DFT results

## TmNaS2 [R-3m], Zr replacing Tm, 25% Zr doping
PBEsol results
density of states within about 0.4 eV of the Fermi energy: 1.113 states/eV per atom
spin polarization around the Fermi energy: -99.10 %
total magnetic moment per cell: 5 Bohr magnetons
largest single-site spin moment (m_max): 1.569 Bohr magnetons

## InPt9Ti2 [P4/mmm], neutral Pt monovacancy (site 4 of 4), 24-site supercell
OFR2 results
density of states within about 0.4 eV of the Fermi energy: 0.434 states/eV per atom